First-principles data

RPBE on rescaled r2SCAN geometries predicts that a freestanding 2.83-nm-thick (001)-oriented thin film of Os2Al3 (space group I4/mmm, no. 139) (atomic layers: 20, termination: Al on Os (both surfaces), as-cut outer layer spacing: 1.26 Å) has an electronic density of states at the Fermi energy, N(EF) of 0.301 states/(eV atom). r2SCAN on PBEsol geometries gives antisite disorder in Al3Y (space group P63/mmc) (long-range order parameter 0.00, where 1 is ordered and 0 random) (remark: the lattice partly rebuilt itself on relaxing; a cell changed shape, which a film might not allow) an electronic density of states at the Fermi energy, N(EF) of 0.47 states/(eV atom) and an excess energy per atom over the defect-free crystal of 0.221 eV atom⁻¹.